Computed values

crystal  system  functional  result
fluorinated α-Al₂O₃(0001), θ(F) = 15.3 nm⁻²  top Al atom (originally bonded to 3 O and 3 F) carrying 1 Cl (the surface has 1 F fewer), 1.37 nm² slab cell  r2SCAN+rVV10  Bader charge of the Al atom 2.60 e; outward displacement of the Al atom 0.04 Å; length of the Al atom's shortest bond to the surface 1.76 Å; number of the Al atom's remaining bonds to the surface 5
α-AlF₃(11-20) slab  top Al atom (originally bonded to 5 F) carrying 1 PMe3, 1.39 nm² slab cell  r2SCAN+rVV10  Bader charge of the Al atom 2.60 e; total Bader charge of the ligands 0.13 e; outward displacement of the Al atom 0.20 Å; length of the Al atom's shortest bond to the surface 1.85 Å; number of the Al atom's remaining bonds to the surface 4